Calculations on polar Pca2₁ ZrO2 containing Eu on 12.5% of cation sites together with compensating O-site vacancies on 3.12% of O sites (stress-free, one quasi-random Zr28Eu4O62 cell, single domain, axis 1 the long one and 3 along the polarization as counted from fluorite) with r²SCAN (remark: not checked against measurements; a more distorted form of the stress-free polar phase is lower) yield a d31 of -0.1 pm/V, a d32 of -2.6 pm/V, a d15 of -0.3 pm/V and a d24 of 12.1 pm/V.
With HSE, we obtain for polar orthorhombic (Pca21) HfO2 with Y on 12.5% of the cation sites, Ge on 6.25% of the cation sites and compensating vacancies on 3.12% of the O sites (stress-free, one quasi-random Hf26Y4Ge2O62 cell, single domain, axis 1 the long one and 3 along the polarization as counted from fluorite) (remark: not checked against measurements) a d31 of -3.1 pm/V, a d32 of -1.1 pm/V, a d15 of 0.4 pm/V and a d24 of 10.2 pm/V.
Calculations on scandium-doped wurtzite Zn0.67Mg0.33O (8.33% of the cation sites) with 4.17% compensating cation vacancies (stress-free, one quasi-random Zn26Mg16Sc4O48 cell, single domain) with LDA (remark: the same calculation in r2SCAN+rVV10 missed its lab check; uncertain, as one strain is very soft) yield a d31 of -28.4 pm/V and a d15 of -8.4 pm/V.